When a Ti-for-Cr substitution in Ca<sub>2</sub>CrTaO<sub>6</sub> [C2/m, No. 12] (1 out of 4) is calculated with DFT (r2SCAN) (remark: not the ground state; doubtful: the moment doesn't fit the electron count, so bands are partly filled on this k-mesh), the net μ<sub>spin</sub> per cell is 9.778 Bohr magnetons and the maximum atom-resolved spin moment is 2.529 Bohr magnetons.
When Y<sub>3</sub>Mn<sub>4</sub>Sn<sub>4</sub> [Immm, No. 71] is calculated with DFT (r2SCAN), the density ρ is 6.394 g cm⁻³, the mean distance to the closest neighbouring atom is 2.865 Å, the lattice parameter a is 4.477 Å, the length of lattice vector b is 7.511 Å, the lattice parameter c is 14.85 Å and the mean interatomic distance between yttrium and its 6 nearest neighbouring atoms is 3.239 Å.